Calculated properties

crystal	space group	case	functional	mean electron mass [m_e]
Pb₂Mg₃S₄Se	#160	-	EV93	0.95
Rb₃KZn₂Pb₂	#6	-2.25% biaxial (001) strain at constant perpendicular cell length	DFT (PBEsol)	0.31